Calculated properties

Formula, Method, Hf-N distance in the transition state (breaking bond) [Å], Magnitude of the transition state's imaginary frequency (rigid slab) [cm-1], Net Bader charge on the adsorbate in the transition state [e], Zero-point correction to the forward barrier [eV]
reaction Hf(MeCp)2(NH2)* → Hf(MeCp)2* + NH2* on Hf/N-terminated HfN(100), rev-vdW-DF2, 3.20, 216, -0.70, -0.10